Simulation summary

Zn3SnS4 (Pm-3m)
functional: PBEsol
bulk modulus B: 85 GPa

CaB2Se4 (Cccm), using the CaB2S4 cell parameters
functional: r²SCAN
bulk modulus B: 87 GPa

ReV2S6 (Cm)
functional: r2SCAN+D3(BJ)
bulk modulus B: 59 GPa

Sc3YSb3Te (Imma)
functional: PET-OMat-S (machine-learned potential)
bulk modulus B: 61 GPa

FeBe4Ge (F-43m), using the Be4FeSi cell parameters
functional: AM05
bulk modulus B: 211 GPa

HgAu2SiSeTe3 (P1)
functional: PET-OMAD-S (machine-learned potential)
bulk modulus B: 22 GPa

W2CoPt (Pmmm), on the lattice of W2IrPt
functional: r²SCAN
bulk modulus B: 216 GPa

TiAgAl (P63/mmc)
functional: PET-OMat-S (machine-learned potential)
bulk modulus B: 107 GPa

MoV2CrN4 (P3m1), P3m1 ordering, 4% unlike pairs
functional: SevenNet-l3i5 (machine-learned potential)
bulk modulus B: 295 GPa

full-Heusler Fe2TiSi
functional: PBEsol
bulk modulus B: 251 GPa

AsOF (P21), relaxed from P21
functional: PBEsol+D3(BJ)
bulk modulus B: 23 GPa

Pd2PtFe5 (Cmmm)
functional: EAM (force field)
bulk modulus B: 156 GPa

Y4Co2Sn5 (C2/m)
functional: PBEsol
bulk modulus B: 85 GPa

Cr6GaP (Pm-3)
functional: HSEsol
bulk modulus B: 295 GPa

Co4MoHf5 (P4/mmm)
functional: SevenNet-l3i5 (machine-learned potential)
bulk modulus B: 163 GPa

Ga6NiSr (P4/mmm), using the CaNiGa6 cell parameters
functional: HSE06
bulk modulus B: 84 GPa